First-principles data

At the PBEsol level, GaAl3N2As2 (P-4m2, tetragonal) shows a formation energy of -0.45 eV/atom.